First-principles data

formula; space group; system; functional; remark; energy of substitution [eV]
Sc4C3; I-43d; As substituting for C, 1 in 12; MACE-MPA-0 (machine-learned potential); -; -1.00
Sc1 Se2 Y1; R-3m, no. 166; tellurium-on-selenium substitution, 1 out of 14; LDA; doubtful: it includes the strain energy of another functional's geometry; 1.15
Re2 S1 Se2 Te1; P-1, no. 2; chromium-on-rhenium substitution (next to 3 Re, 1 S, 3 Se and 2 Te), 1 out of 12; r2SCAN+rVV10; doubtful: it includes the strain energy of another functional's geometry; -0.06
palladium monoselenide; P42/m, no. 84; zirconium-on-palladium substitution (site 2 of 3), 1 out of 16; r2SCAN; -; -2.08
Li1 N2 V1; I-42d, no. 122; zinc-on-lithium substitution, 1 out of 8; MACE-MPA-0+D3(BJ) (machine-learned potential); -; 0.67
InGa6P7; P1; Si substituting for P (site 4 of 4), 1 in 21; PBEsol; doubtful; 1.71
Ga1 Rh2 V1; P4/mmm, no. 123; ruthenium-on-rhodium substitution, 1 out of 16; r2SCAN+SOC; doubtful: the cells may differ in a second way, such as a distortion that only some of them made, so their differences needn't come from the stated change; 0.44
barium indium oxide; Ima2, no. 46; silicon-on-indium substitution (6-fold site), 1 out of 8; LDA; doubtful: it includes the strain energy of another functional's geometry; -2.32